DFT results

- CuCNSe (space group #186): DFT-LDA hole effective mass (harmonic mean over directions) 0.513 m_0
- Nb2LuLaO8 (space group #82): r2SCAN+rVV10 (remark: doubtful) hole effective mass (harmonic mean over directions) 1.889 m_0
- InYSe2 (space group #166): DFT (PBEsol) hole effective mass (harmonic mean over directions) 0.187 m_0, VRH shear modulus G 25.36 GPa, Hill-averaged Young's modulus 63.46 GPa, C11 74.23 GPa, C12 19.91 GPa
- ZrSnSiGeO7 (space group #1): HSE03 (remark: doubtful) hole effective mass (harmonic mean over directions) 2.111 m_0
- SnScRbBr6 (space group #149): vdW-DF2 (remark: doubtful) hole effective mass (harmonic mean over directions) 4.342 m_0
- Al4NP3 (space group #115): PBEsol+D3 hole effective mass (harmonic mean over directions) 0.366 m_0
- ordered AlTa0.5Nb0.5O4 (space group #44): DFT (PBEsol) hole effective mass (harmonic mean over directions) 1.808 m_0, VRH shear modulus G 115.6 GPa, Hill-averaged Young's modulus 295.9 GPa, maximum zone-centre phonon frequency ω_max of the modelled cell 859.5 cm⁻¹, ΔH_mix relative to AlNbO4 (I41md) and AlTaO4 (I41md) 0.095 meV atom⁻¹, isotropic Poisson ratio (VRH) 0.280
- ordered Sc0.5In0.25Al0.25N (space group #6): mBJ (remark: doubtful) hole effective mass (harmonic mean over directions) 1.148 m_0
- La2CrCoO6 (space group R-3): PBEsol+U hole effective mass (harmonic mean over directions) 2.622 m_0, maximum local spin moment 3.069 μ_B
- Cd2Sn2PSb3 (space group C2): LAK (remark: doubtful: the gap is so narrow that the bands may be inverted) hole effective mass (harmonic mean over directions) 0.053 m_0
- In2SSe2 (space group R-3m): DFT (r2SCAN) hole effective mass (harmonic mean over directions) 0.763 m_0
- BeMgSi2As4 (space group #82): DFT-LDA hole effective mass (harmonic mean over directions) 0.250 m_0, VRH shear modulus G 40.15 GPa, Hill-averaged Young's modulus 102.2 GPa, maximum zone-centre phonon frequency ω_max of the modelled cell 491.3 cm⁻¹, ΔH_mix relative to MgSiAs2 (I-42d) and BeSiAs2 (I-42d) 45.04 meV atom⁻¹, isotropic Poisson ratio (VRH) 0.273
- BaFeSO (space group P21/m): DFT (r2SCAN) hole effective mass (harmonic mean over directions) 5.191 m_0, maximum zone-centre phonon frequency ω_max of the modelled cell 667.5 cm⁻¹, maximum local spin moment 3.137 μ_B
- ordered Mg0.5Zn0.5Se0.5Te0.5 (space group #160): MGGAC hole effective mass (harmonic mean over directions) 0.359 m_0
- HfSi2C3 (space group #25): DFT (r2SCAN) hole effective mass (harmonic mean over directions) 1.123 m_0
- ordered In0.4Ga0.4Al0.2P (space group #160): DFT (PBEsol) hole effective mass (harmonic mean over directions) 0.213 m_0, VRH shear modulus G 40.87 GPa, Hill-averaged Young's modulus 104.0 GPa, C11 136.7 GPa, C12 48.00 GPa
- AlYPAs (space group #156): DFT (r2SCAN) hole effective mass (harmonic mean over directions) 1.464 m_0
- Lu2LaF3At6 (space group #8): rVV10 hole effective mass (harmonic mean over directions) 0.418 m_0
- LiK2As (space group #160): DFT (r2SCAN) (remark: doubtful: two programs disagree under PBEsol) hole effective mass (harmonic mean over directions) 0.497 m_0
- Mg3Nb2O8 (space group C2/m): HISS (remark: doubtful) hole effective mass (harmonic mean over directions) 2.691 m_0
- NaAg2InCl6 (space group R3): DFT (PBEsol) (remark: doubtful) hole effective mass (harmonic mean over directions) 2.096 m_0
- BiCdSrK2Sb (space group #24): DFT (r2SCAN) (remark: doubtful) hole effective mass (harmonic mean over directions) 0.319 m_0
- Zr3S2Se4 (space group #156): rVV10 hole effective mass (harmonic mean over directions) 0.271 m_0, VRH shear modulus G 22.80 GPa, Hill-averaged Young's modulus 56.62 GPa, C11 113.7 GPa, C12 25.32 GPa
- Ca2ZrSnN4 (space group P2/m): GLLB-SC hole effective mass (harmonic mean over directions) 0.551 m_0